First-principles data

We ran SevenNet-l3i5 (machine-learned potential) on Sr2GeO4 in P21/m and found that its volume is 16.3 Å³ per atom.